Computed values

inverse perovskite InCe3N
functional: DFT-PBEsol
lowest q = 0 optical phonon frequency ν_opt (minus sign if imaginary): 94.98 1/cm

Li2KRbSe2 (space group P4mm)
functional: DFT-PBEsol
lowest q = 0 optical phonon frequency ν_opt (minus sign if imaginary): 77.95 1/cm
average high-frequency dielectric constant: 4.171
directionally averaged long-wavelength refractive index: 2.042
birefringence n_∥ − n_⊥ relative to the optic axis: -0.054

AuRbS (space group Cmcm)
functional: MGGAC
theoretical E_g: 2.67 eV

AgTi (space group Pmma), (010) plane strained biaxially by -2.4%
functional: DFT (r2SCAN)
a-axis length: 4.547 Å
b: 2.995 Å
lattice constant c: 4.949 Å
mass density: 7.675 g/cc
avg. NN distance r_NN: 2.830 Å
shortest Ag nearest-neighbour distance: 2.830 Å

LaLuO3 (space group Pmn21)
functional: r2SCAN+D3(BJ)-ATM
heat of formation: -3.66 eV per atom

Al2Cd3O6 (space group I4/mmm), under an applied pressure of 6 GPa
functional: BLYP
mean density of states in a window of roughly ±0.4 eV centred on E_F: 0.060 states/eV per atom

MoSi2-type AlAu2, (001) plane strained biaxially by +0.5%
functional: HSE12
lowest q = 0 optical phonon frequency ν_opt (minus sign if imaginary): 88.70 1/cm

InScC (space group R-3m)
functional: DFT-PBEsol
remark: doubtful: the cells may differ in a second way, such as a distortion that only some of them made, so their differences needn't come from the stated change
mean density of states in a window of roughly ±0.2 eV centred on E_F: 0.295 states/eV per atom
Drude ħω_p (rms average over x, y and z): 4.011 eV
ω_p (basal plane): 4.034 eV
intraband plasma energy for polarisation parallel to the c axis: 3.965 eV
orientation-averaged ρλ product: 18.51 10⁻¹⁶ Ω m²
(ρλ)_ab: 18.55 10⁻¹⁶ Ω m²

La2CdN2 (space group I4/mmm)
functional: r2SCAN+D3(BJ)
mean density of states in a window of roughly ±0.2 eV centred on E_F: 0.288 states/eV per atom

ZnMg3O4 (space group Pm-3m), -1.5% uniaxial strain parallel to [111]
functional: QSGW
theoretical E_g: 6.29 eV

AlFe2La (space group R-3m)
functional: HSE12s
remark: doubtful: the cell isn't fully relaxed
mean density of states in a window of roughly ±0.2 eV centred on E_F: 0.717 states/eV per atom
spin polarization near the Fermi level: -32.38 %
largest atomic spin magnetic moment: 3.220 μ_B

SnBaN (space group P42/mmc)
functional: DFT-PBEsol
average volume per atom: 23.8 Å³/atom

Zr5TiSn2 (space group I4/mmm)
functional: AM05
theoretical E_g: 0.00 eV

PbRu2O6 (space group P-31m)
functional: SevenNet-l3i5 (machine-learned potential)
elastic modulus C44: 24.38 GPa
ν (Hill average): 0.320
aggregate compressional wave velocity V_P: 4.103 km/s
polycrystalline shear wave velocity: 2.113 km/s
Debye temperature (elastic): 292.6 K

GaCdZn2Sr (space group I4mm)
functional: DFT-PBEsol
mean density of states in a window of roughly ±0.2 eV centred on E_F: 0.443 states/eV per atom
polycrystalline shear modulus in the Voigt-Reuss-Hill approximation: 23.44 GPa
aggregate Young's modulus Y (VRH): 61.57 GPa
elastic modulus C11: 103.0 GPa
elastic modulus C12: 16.59 GPa
elastic modulus C13: 42.69 GPa

IrAuS2 (space group R-3m)
functional: DFT-PBEsol
CBM effective mass: 0.37 m0

Ag2LiPd3O6 (space group P2/m)
functional: SevenNet-0 (machine-learned potential)
remark: without LO-TO splitting
highest-frequency Γ mode without LO–TO splitting: 502 1/cm

Ca2SeH2 (space group I4/mmm)
functional: hybrid DFT (HSE06)
lowest q = 0 optical phonon frequency ν_opt (minus sign if imaginary): 113.2 1/cm

GaAgZnCa (space group F-43m)
functional: DFT (r2SCAN)
average volume per atom: 19.3 Å³/atom

BiInSbTe (space group P-1)
functional: r2SCAN-L
theoretical E_g: 0.00 eV

Pb2Sb2O4BrCl (space group Amm2), +1.6% uniaxial strain along [001], other dimensions held
functional: DFT (r2SCAN)
avg. NN distance r_NN: 2.412 Å
shortest Cl nearest-neighbour distance: 3.178 Å
longest Cl bond length in the first coordination shell: 3.822 Å

InCu5 (space group P2/m)
functional: DFT (LDA)
mean density of states in a window of roughly ±0.4 eV centred on E_F: 0.318 states/eV per atom

Ti2ZrN3 (space group R32)
functional: PBEsol+DMFT
theoretical E_g: 0.00 eV

L12 Cu3Ag (space group Pm-3m)
functional: optB88-vdW
average volume per atom: 13.8 Å³/atom

AlGaNP (space group P3m1), under an applied pressure of 3 GPa
functional: PET-OMat-S (machine-learned potential)
average volume per atom: 15.5 Å³/atom

AgMgI3 (space group R-3)
functional: r2SCAN+D3(BJ)
heat of formation: -1.04 eV per atom

Nb3Mo3N4 (space group P4mm)
functional: hybrid DFT (HSE06)
heat of formation: -0.80 eV per atom

AlIn2Ir2 (space group C2/m)
functional: DFT (r2SCAN)
a-axis length: 6.833 Å
b: 8.094 Å
lattice constant c: 3.917 Å
mass density: 11.99 g/cc
avg. NN distance r_NN: 2.604 Å
average distance from Al to its 4 nearest neighbors: 2.461 Å

Cu2AgMg (space group P4/mmm)
functional: WC
heat of formation: -0.05 eV per atom

Nb2ZrCN2 (space group Imm2)
functional: PET-OMat-S (machine-learned potential)
lowest q = 0 optical phonon frequency ν_opt (minus sign if imaginary): 124.7 1/cm

SnTaBa2O6 (space group P4/mmm), +1.5% uniaxial strain parallel to [110]
functional: DFT (r2SCAN)
remark: without LO-TO splitting
highest-frequency Γ mode without LO–TO splitting: 643 1/cm

BiSb3Ge2O10 (space group P1)
functional: DFT (r2SCAN)
directionally averaged hole effective mass (harmonic mean): 3.005 m0
maximum zone-centre vibrational frequency of the computational cell: 895.7 1/cm